RPBE//r2SCAN+rVV10 predicts that the etch step *Al + *OH + HF(g) + NH3(g) → *Al-F + H2O(g) + NH3(g) (HF turning OH into H2O, with NH3 as the proton's relay) on OH-terminated α-Al2O3(0001) (hydroxylated, 15.3 bridging groups per nm²) (simulation cell with a 1.37 nm² cross-section parallel to the surface) (remark: not checked against measurements; a lower path may exist; a surface atom is also pulled from its site) has an intrinsic activation energy (relative to the adsorbed reactant) of 1.88 eV, a transition-state energy relative to the separated reactants of 1.24 eV and a reverse reaction barrier with an intermediate as the initial state of 0.64 eV.
HSE06-D3(BJ)//r2SCAN+rVV10 gives the reaction Mo(CO)6 → Mo(CO)5* + CO on amorphous SiO2 with 4.1 Si-CH3 per nm² (1.45 nm² cell) (remark: r2SCAN+rVV10 missed its lab check on barriers; may include the release of crowding strain; one patch of a glass that a learned potential made; the slab may have a lower form) an Ea from the adsorbed state of 1.34 eV and a transition-state energy relative to the separated reactants of 0.68 eV.